r²SCAN predicts that Na on the Mg site (Na_Mg) in MgZn7Se8 [F-43m, #216] (alloy with ordered site occupancies) has a sodium Bader net charge at a total defect charge of -1 of 0.81 e.

HSE gives interstitial Co (Co_i) in InAlP2 [P-4m2, #115] (remark: a lower state may be missing; this method missed its lab check on levels) a ZPL energy for hole capture by the 0 charge state of 1.90 eV, a lattice relaxation energy for hole capture by the 0 charge state of 0.29 eV, a mean phonon energy of the q → q + 1 hole-capture transition with q = 0 of 30 meV, a Huang–Rhys factor S (lower bound, hole capture, q = 0) of 9.5, a classical hole capture barrier from the configuration coordinate diagram (initial charge 0) of 2.25 eV and a PL band maximum ħω_max for radiative capture of a VBM hole in charge state 0 of 1.61 eV.

LAK on r2SCAN geometries gives Zn-doped BAs (F-43m, 6.25% of B sites substituted, 2.3×10²¹ cm⁻³) (neutral dopants on a regular lattice, r2SCAN cell of the dopant-free crystal, SOC off) (remark: the same calculation in HSE06 missed its lab check; the mass is rough, as the band is strongly mixed) a hole effective mass from the plasma frequency of 0.405 m0 and an ω_p (unscreened) of 2.79 eV.

r²SCAN gives an O atom (bonded to 4 Ga; 3.95 Å from the defect) at an O vacancy (charge 0; the missing O was bonded to 4 Ga; nearest metals Ga at 1.2 Å, Ga at 1.7 Å, Ga at 2.2 Å, Ga at 2.5 Å and Ga at 3.5 Å) in amorphous Ga2O3 (remark: such values missed their lab check; a learned potential made the glass) a C_Q(¹⁷O) of 2.99 MHz and an EFG asymmetry parameter η of 0.67.

B3LYP-D4/C-PCM with no outer waters gives [Ba(C6H5O7)(OH)(H2O)6]²⁻(aq) (distorted bicapped square antiprismatic, singlet, ligand bound by 1 alcohol OH and 2 carboxyl O, protonated at coordinated alcohol O; ligand, in any protonation state: citrate) a r(Ba–OH), ligand alcohol of 2.713 Å, a bond distance from barium to the nearest carboxyl oxygen of the ligand of 2.727 Å, a maximum Ba–O(carboxyl) bond distance of 3.097 Å, a shortest Ba–O(aqua) bond length of 2.860 Å, a Ba–H2O bond length (max) of 2.950 Å and a Ba–O(hydroxide) bond distance of 3.355 Å.

r2SCAN ΔSCF gives the O atom (of those within 4 Å) whose 1s level changes most at an O vacancy holding one H (charge -1; with two electrons trapped on metals) in amorphous In-Zn-O with In:Zn = 5:1 (remark: not checked against measurements; a learned potential made the glass; without the cell's charged background, about 0.2 eV higher per unit of positive charge; most sites may ionize in a larger cell; some sites aren't minima in HSE06; most sites are probably less stable than at charge +1) an average O 1s binding energy shift of 13 sites with respect to the O average in the defect-free film of -0.34 eV, an O 1s BE shift vs. the defect-free film's O mean (lowest of 13 sites) of -0.93 eV, a highest O 1s core-level shift among 13 sites, relative to the mean O 1s binding energy of the defect-free film of 0.11 eV, a mean shift in O 1s core-electron binding energy (ΔCEBE) across the 4 sites whose first coordination shell is 3 In, measured from the O average in the defect-free film of -0.48 eV and a mean shift in O 1s core-electron binding energy (ΔCEBE) across the 7 sites whose first coordination shell is 4 In, measured from the O average in the defect-free film of -0.18 eV.

ωB97M-V//r2SCAN+rVV10 predicts that the reaction AsH3(g) → AsH2* + H* (dissociative adsorption; AsH2 goes to the In atom and H to the As atom) at two bonded surface atoms (bare In and bare As) on clean InAs(110) (1.57 nm² cell) (remark: r2SCAN+rVV10 missed its lab check on barriers) has an activation barrier relative to the adsorbed state of 1.52 eV, a transition state energy with respect to the isolated reactants of 0.90 eV and a reverse barrier of 1.62 eV.

ωB97X-D3(BJ) gives gaseous NbF5(NCMe) (name: (acetonitrile)pentafluoroniobium) a vibrational zero-point energy of 1.606 eV.

LAK on r2SCAN geometries gives an O atom (bonded to 2 Ga and 1 Zn; 3.72 Å from the defect) at interstitial H (charge -1; as a hydroxyl; nearest metals Ga at 2.4 Å, Zn at 2.6 Å, Zn at 2.7 Å, Zn at 3.1 Å and Ga at 3.2 Å) in amorphous Ga-Zn-O with Ga:Zn = 2:1 (remark: such values missed their lab check; a learned potential made the glass; metals trap two of the electrons) a C_Q(¹⁷O) of 4.85 MHz.

HSE06 on r2SCAN geometries predicts that CdSe [P6_3mc, #186] (WZ, [0001] tension, other σ_ij = 0) (remark: on a coarse k-mesh that may miss the band edges) has a bandgap at the r2SCAN peak stress of 0.83 eV.

HSE predicts that interstitial H near the interface of SiO2 on the polar faces of 4H-SiC (model 3) (0.1 Å into the amorphous SiO2 from interface 2, the C face, (000-1), of 4H-SiC against SiO2, bonded to 1 C at charge +1, bonded to 1 Si at charge -1) (remark: one site in one model) has a net spin polarization N↑ − N↓ in charge state +1 of 0.00 μB, a nearest-neighbor distance of the H atom, to C, charge state +1 of 1.080 Å and a net atomic charge on the H atom from IAO population analysis, charge state +1 of 0.19 e.

G0W0@ωB97X-D3(BJ)//ωB97X-D3(BJ) gives gaseous TaClBr2 (name: dibromochlorotantalum) (remark: not checked against measurements; a ground state's spin is unsure) an IE of occupied level 1, numbered from the top with degenerate levels merged of 7.5 eV, an IE of occupied level 2, numbered from the top with degenerate levels merged of 8.7 eV, an IE of occupied level 3, numbered from the top with degenerate levels merged of 11.0 eV, an IE of occupied level 4, numbered from the top with degenerate levels merged of 11.3 eV, an IE of occupied level 5, numbered from the top with degenerate levels merged of 11.7 eV and an IE of occupied level 6, numbered from the top with degenerate levels merged of 11.7 eV.